Computed values

- Tm4Ni2InGe4 (C2/m): r2SCAN (remark: metallic, and in good metals electrons carry most of the heat) ratio of bulk to shear moduli (K/G) 1.59, longitudinal speed of sound 4.42 km/s, S-wave velocity V_S 2.59 km/s, average speed of sound 2.87 km/s, Debye temperature T_D 320 K, theoretical minimum κ_L 0.75 W/(m K)
- La5ZnIn4 (P4/mmm): r2SCAN (remark: metallic, and in good metals electrons carry most of the heat) ratio of bulk to shear moduli (K/G) 2.09, longitudinal speed of sound 3.47 km/s, S-wave velocity V_S 1.87 km/s, average speed of sound 2.09 km/s, Debye temperature T_D 200 K, theoretical minimum κ_L 0.41 W/(m K)